Compound & Space group & Method & Remark & Result \\
\hline
orthorhombic BiCdMgLi2Sb & No. 25 & PET-MAD-S 1.6 (machine-learned potential) & - & frequency of the highest optical mode at Γ in the computed cell 311.5 1/cm; ΔH_mix relative to Li2MgCdBi2 (P-4m2) and Li2MgCdSb2 (P-4m2) 0.388 meV/atom \\
2H-AlCuO2 & - & GGA-PBEsol & - & frequency of the highest optical mode at Γ in the computed cell 834.4 1/cm \\
trigonal Rb2CsAt3 & No. 164 & GGA-PBEsol & - & frequency of the highest optical mode at Γ in the computed cell 80.52 1/cm \\
tetragonal Na4K4SOSe2 & No. 107 & MACE-MPA-0 (machine-learned potential) & - & frequency of the highest optical mode at Γ in the computed cell 250.0 1/cm \\
V2Os3 & I4/mmm & PET-OMat-S (machine-learned potential) & - & frequency of the highest optical mode at Γ in the computed cell 296.8 1/cm \\
tetragonal CrV2W & No. 99 & MACE-MPA-0 (machine-learned potential) & - & frequency of the highest optical mode at Γ in the computed cell 314.9 1/cm \\
tetragonal PdRuSi & No. 129 & PET-OMat-S (machine-learned potential) & doubtful: it relaxed to a cell whose proportions differ from the given one's by over 8% & frequency of the highest optical mode at Γ in the computed cell 422.9 1/cm \\
tetragonal ordered In0.5Ga0.25Al0.25P & No. 82 & r²SCAN & - & frequency of the highest optical mode at Γ in the computed cell 430.6 1/cm; ΔH_mix relative to In3AlP4 (I-42m) and Ga3AlP4 (I-42m) 3.827 meV/atom \\